First-principles data

Q: What does vdW-DF-cx give for ScTi3N4 (space group Pm-3m, cubic) (remark: doubtful: it includes the strain energy of another functional's geometry)?
A: The mixing energy relative to ScN and TiN in the Fm-3m structure is 21.67 meV atom⁻¹.